Computed values

[r²SCAN] a-SiO₂/a-InGaZnO₄ interface with a nearby oxygen vacancy, at a depth of 2.2 Å in amorphous InGaZnO₄ from interface 2 (remark: one site in one model; one charge is only metastable; the glass itself may hold the carrier; includes a wider rearrangement of the stack; an unsure charge correction; a lower structure may be missing; the same calculation in HSE06 missed its lab check): ε(+2/0) − E_VBM, a-InGaZnO₄ = 1.86 eV